DFT results

When Cd substituting for Hg in CaHgBi (space group F-43m) (1 in 8) is calculated with vdW-DF (remark: doubtful: it includes the strain energy of another functional's geometry), the ΔE$_{sub}$ is 0.2 eV.
We ran DFT-PBEsol on an O-for-H substitution ($\mathrm{O_{H}}$) in δ-TiH$_2$ (site fraction 1/16) and found that its ΔE$_{sub}$ is -3.3 eV.